| formula | symmetry | system | theory | E_surf [J m⁻²] |
|---|---|---|---|---|
| LiMo2Ni7 | C2/m | (001) surface, no spin | DFT (r2SCAN) | 0.90 |
| Cd2IrReB2 | P-3m1 | (0001) facet | r2SCAN+rVV10 | 0.40 |